Computed values

## BeTe (beryllium telluride) (#164)
r2SCAN+D3(BJ) results
hole mass (harmonic mean over directions): 0.364 m_e

## Nb₄P₅ (#87), (001) in-plane biaxial strain of +0.5%
DFT-PBEsol results
density of states within about 0.2 eV of the Fermi level: 0.538 states/eV per atom
energy relative to the unstrained cell: 0.717 meV/atom
mean in-plane stress, positive in tension: 1.778 GPa

## V₁₀Fe (#12)
MACE-MPA-0 (machine-learned potential) results
energy of formation: -0.06 eV per atom

## Cs₂NaVClF₅ (#107)
DFT (r2SCAN) results
volume: 19.0 Å³ per atom